First-principles data

| crystal | space group | system | method | remark | result |
|---|---|---|---|---|---|
| Ga2InAsSb2 | I-4m2 | - | PBEsol | - | electronic DOS in a window of about ±0.2 eV centered on the Fermi energy 0.386 states/eV per atom |
| WMoN2 | P-3m1 | +2% biaxial strain in the (11-20) plane | PBEsol | - | electronic DOS in a window of about ±0.2 eV centered on the Fermi energy 0.467 states/eV per atom; average vF 7.064 10⁵ m/s; E_strain 18.32 meV/atom; average in-plane stress (tensile positive) 15.13 GPa |
| tetragonal MoO₂Se | #123 | at 5 GPa | PBE | doubtful | electronic DOS in a window of about ±0.2 eV centered on the Fermi energy 0.168 states/eV per atom; average vF 4.772 10⁵ m/s |
| orthorhombic PdPtSi₂ | #31 | +2.4% uniaxial strain along [100] | revPBE | - | electronic DOS in a window of about ±0.2 eV centered on the Fermi energy 0.246 states/eV per atom; E_strain 2.949 meV/atom; σ (uniaxial, tension positive) 2.527 GPa |
| rhombohedral Bi₂FeO₆Ru | #146 | +3% uniaxial strain along [0001], other dimensions held | r2SCAN | - | electronic DOS in a window of about ±0.2 eV centered on the Fermi energy 0.515 states/eV per atom; spin polarization near EF 60.51 %; largest atomic spin magnetic moment 3.961 Bohr magnetons |
| monoclinic Mo₅W | #10 | - | PBE | - | electronic DOS in a window of about ±0.2 eV centered on the Fermi energy 0.585 states/eV per atom |
| trigonal CoGe₂ | #164 | at 4 GPa | optB88-vdW | - | electronic DOS in a window of about ±0.2 eV centered on the Fermi energy 0.621 states/eV per atom; average vF 3.927 10⁵ m/s |
| tetragonal Al₂MnNi | #123 | - | LDA | - | electronic DOS in a window of about ±0.2 eV centered on the Fermi energy 0.444 states/eV per atom; average vF 4.404 10⁵ m/s; spin polarization near EF -23.58 %; largest atomic spin magnetic moment 2.234 Bohr magnetons |
| cubic BaO₃Ta | #221 | - | BLYP | - | electronic DOS in a window of about ±0.2 eV centered on the Fermi energy 0.261 states/eV per atom; Voigt–Reuss–Hill shear modulus 87.34 GPa; Hill-averaged Young's modulus 222.9 GPa; second-order elastic constant C11 311.5 GPa; second-order elastic constant C12 93.22 GPa; second-order elastic constant C44 75.21 GPa |
| orthorhombic Bi₂Pt₃Zn₃ | #25 | - | r2SCAN | - | electronic DOS in a window of about ±0.2 eV centered on the Fermi energy 0.366 states/eV per atom |
| Bi₂Br₂GeZr | - | freestanding sheet | PBE | doubtful | electronic DOS in a window of about ±0.2 eV centered on the Fermi energy 0.526 states/eV per atom |
| trigonal Co₂Pd | #164 | - | PBEsol | - | electronic DOS in a window of about ±0.2 eV centered on the Fermi energy 0.852 states/eV per atom; average vF 3.787 10⁵ m/s; spin polarization near EF -60.61 %; largest atomic spin magnetic moment 1.761 Bohr magnetons |